{"compound": "hydroxylated α-Al2O3(0001), with 15.3 bridging OH per nm²", "system": "Al atom (in C2H6Al; bonded to 2 C, and to 2 O of the surface) of the adsorbed product of the step O-SiMe3* + Al2Me6 → O-Al2Me5* + SiMe4 (earlier: SiMe3(NMe2) binds at O-H and loses NMe2 as HNMe2), coverage 0.73 per nm²", "method": "PBEsol ΔSCF on r2SCAN+rVV10 geometries", "remark": "its lab check passed, but had no case like this; the product may have lower forms", "aluminum 2p3/2 core-electron binding energy shift (ΔCEBE) from the same level in the substrate [eV]": -0.02}